Simulation summary

Fe5Co3PtNi(110) (P4mm), thickness t = 7.7 Å by r²SCAN → mean distance to the nearest neighbour 2.413 Å, distance between the film's outermost nuclei 6.189 Å, shortest distance between two atoms 2.302 Å
Sc5TiAs6(010) (C2/m), thickness t = 11.4 Å by r²SCAN → mean distance to the nearest neighbour 2.642 Å, distance between the film's outermost nuclei 9.745 Å, shortest distance between two atoms 2.578 Å
RhAl3(11-20) (P6_3/mmc), thickness t = 4.3 Å by r²SCAN → mean distance to the nearest neighbour 2.496 Å, distance between the film's outermost nuclei 2.491 Å, shortest distance between two atoms 2.452 Å
Al2AsBi (I-42d), (110) surface, 4.3 Å film by HSE → mean distance to the nearest neighbour 2.482 Å, distance between the film's outermost nuclei 3.142 Å, shortest distance between two atoms 2.398 Å
AuGaSe2(010) (Pna2_1), thickness t = 8.5 Å by HSE → mean distance to the nearest neighbour 2.407 Å, distance between the film's outermost nuclei 8.102 Å, shortest distance between two atoms 2.375 Å
MoCr(010) (Cmmm), thickness t = 10.7 Å by GGA-PBEsol → mean distance to the nearest neighbour 2.508 Å, distance between the film's outermost nuclei 8.598 Å, shortest distance between two atoms 2.407 Å
NiAu3(110) (P4/mmm), thickness t = 4.1 Å by GGA-PBEsol → mean distance to the nearest neighbour 2.608 Å, distance between the film's outermost nuclei 2.124 Å, shortest distance between two atoms 2.530 Å
Au2GeSb(11-20) (R-3m), thickness t = 7.9 Å by r²SCAN → mean distance to the nearest neighbour 2.660 Å, distance between the film's outermost nuclei 6.198 Å, shortest distance between two atoms 2.564 Å
YIr3 (C2/m), (100) surface, 4.3 Å film by r²SCAN → mean distance to the nearest neighbour 2.598 Å, distance between the film's outermost nuclei 2.783 Å, shortest distance between two atoms 2.446 Å
Ti2WSi2(100) (P4/mbm), thickness t = 9.7 Å by r²SCAN → mean distance to the nearest neighbour 2.483 Å, distance between the film's outermost nuclei 8.475 Å, shortest distance between two atoms 2.368 Å
NbWS4 (Cm), 2D form, 1 layer thick by r²SCAN+D3(BJ) → mean distance to the nearest neighbour 2.419 Å, height between the outermost atoms 3.124 Å, lattice constant a 3.263 Å, lattice constant b 5.664 Å
Hf2Co3Si4(001) (P2_1/c), thickness t = 9.6 Å by r²SCAN → mean distance to the nearest neighbour 2.346 Å, distance between the film's outermost nuclei 8.990 Å, shortest distance between two atoms 2.216 Å
HgZnO2 (R-3m), (11-20) surface, 6.4 Å film by r²SCAN → mean distance to the nearest neighbour 1.947 Å, distance between the film's outermost nuclei 5.175 Å, shortest distance between two atoms 1.933 Å
perovskite lanthanum yttriate(100), thickness t = 12.1 Å by HSE → mean distance to the nearest neighbour 2.234 Å, distance between the film's outermost nuclei 10.64 Å, shortest distance between two atoms 2.117 Å
TiIrAu(100) (C2/m), thickness t = 13.1 Å by r²SCAN → mean distance to the nearest neighbour 2.647 Å, distance between the film's outermost nuclei 11.86 Å, shortest distance between two atoms 2.553 Å
Cs3AuO (caesium auride oxide) (P6_3/mmc), (10-10) face, thickness t = 20.1 Å by r²SCAN → mean distance to the nearest neighbour 3.011 Å, distance between the film's outermost nuclei 18.04 Å, shortest distance between two atoms 2.780 Å